monoclinic BeCuGaS2Se(010) surface in Cc, slab: large | the study of adsorption in HSE06 (starting from r²SCAN+rVV10's structures) | HSE06 adsorption energy of CO -0.55 eV
orthorhombic B2K3Nb3O12 in Pmc21 | hybrid DFT (HSE06) | calculated lowest direct bandgap 3.95 eV
Mg10Mn3O16 in C2/m | r²SCANh | calculated lowest direct bandgap 3.80 eV | mass density 3.83 g/cm3 | E_hull (compound itself excluded from the hull) 17 meV per atom
monoclinic As2InO6 in P21/c | hybrid DFT (HSE06) | formation energy -1.38 eV/atom
trigonal AuTe2Y(01-13) surface in P3m1 | DFT (r2SCAN) | γ_surf 0.16 J m⁻²
SrMnHf2S6 in C2/m | hybrid DFT (HSE06) | calculated lowest direct bandgap 2.14 eV | calculated band gap with SOC 2.14 eV
rocksaline MgN2W | r²SCAN, quasi-harmonic to first order | αV/3 at 300 K (r2SCAN) 5.3 10⁻⁶/K | average linear thermal expansion coefficient from 300 to 1000 K calculated with r2SCAN 6.9 10⁻⁶/K | thermodynamic Gruneisen parameter γth at T = 300 K from the r2SCAN meta-GGA 1.48 | thermal pressure coefficient αK_T at 300 K calculated with r²SCAN 4.32 MPa/K | linear thermal expansion coefficient along the a axis at 300 K (r2SCAN) 5.0 10⁻⁶/K | αb (300 K, r2SCAN) 5.0 10⁻⁶/K
hexagonal MoN7Ta6(11-21) surface in P-62m | DFT (r2SCAN) | γ_surf 2.62 J m⁻²
half-Heusler RuTeZr | hybrid DFT (HSE06) | calculated lowest direct bandgap 1.82 eV | calculated band gap with SOC 1.78 eV
cubic BiPtTl(331) surface in F-43m | r²SCAN+rVV10 | γ_surf 0.67 J m⁻²
triclinic Bi7ILa8O32 in P1 | hybrid DFT (HSE06) | volume 14.8 Å3/atom
LuCl2 in P63/mmc | r²SCAN+D4 | calculated band-gap energy 0.92 eV